- orthorhombic IrBe2 in Cmcm: r2SCAN ρλ along the worst axis 19.2 ×10⁻¹⁶ Ω m²
- Y6CN2S2 in C2/m: r2SCAN electric field gradient V_zz at S 1.31 ×10²¹ V/m², quadrupole asymmetry parameter for sulfur 0.58, absolute value of eQV_zz/h at the sulfur nucleus 2.19 MHz, highest nuclear quadrupole resonance frequency of sulfur 1.16 MHz
- monoclinic TiTa2W2Mo4 in C2/m: r2SCAN elastic stiffness C46 0.3 GPa
- tetragonal TiCoRh4Zn2 in P4/mmm: r2SCAN largest local spin moment inside an integration sphere 2.44 μ_B